DFT results

* Cl6 Cs1 Sb1 (R-3, rhombohedral), neutral missing Cs atom (VCs), supercell size: 32 atoms: DFT (r2SCAN) calculated width of the largest electronic gap close to E_F 2.455 eV, calculated ε(lowest unoccupied) − ε(highest occupied) 0.000 eV
* ordered Mg0.875Zn0.125O (Cm, monoclinic), F-for-O substitution (FO) (site 3 of 8), 1-in-32 replacement: r2SCAN+D3(BJ) calculated width of the largest electronic gap close to E_F 3.355 eV, calculated ε(lowest unoccupied) − ε(highest occupied) 0.000 eV
* Ga2 In3 N8 Sc3 (C2/m, monoclinic), neutral Ga antisite on the In site (GaIn) (site 2 of 2), supercell size: 48 atoms: HISS calculated width of the largest electronic gap close to E_F 3.055 eV, calculated ε(lowest unoccupied) − ε(highest occupied) 3.055 eV
* Ca3 Ge1 S4 (Pmm2, orthorhombic): AM05 calculated width of the largest electronic gap close to E_F 1.285 eV, calculated ε(lowest unoccupied) − ε(highest occupied) 1.285 eV
* Cd1 I2, ultrathin sheet: DFT (r2SCAN) calculated width of the largest electronic gap close to E_F 2.955 eV, calculated ε(lowest unoccupied) − ε(highest occupied) 2.955 eV
* Mg1 Se2 Te4 Zn5 (P3m1, trigonal), neutral Se self-interstitial (Se_i), supercell size: 36 atoms: optB88-vdW calculated width of the largest electronic gap close to E_F 0.414 eV, calculated ε(lowest unoccupied) − ε(highest occupied) 0.414 eV
* ordered BeCl1.5I0.5 (Cm, monoclinic), neutral missing Cl atom (VCl) (site 1 of 3), supercell size: 36 atoms: DD-r2SCANH calculated width of the largest electronic gap close to E_F 4.663 eV, calculated ε(lowest unoccupied) − ε(highest occupied) 4.663 eV, total spin moment per cell 1 Bohr magnetons, highest spin magnetic moment among all atomic sites 0.168 Bohr magnetons
* La2 O6 Ru1 Sr1 (R-3, rhombohedral), neutral missing O atom (VO), supercell size: 30 atoms: HSE12s calculated width of the largest electronic gap close to E_F 2.225 eV, calculated ε(lowest unoccupied) − ε(highest occupied) 2.225 eV, total spin moment per cell 4 Bohr magnetons, highest spin magnetic moment among all atomic sites 1.687 Bohr magnetons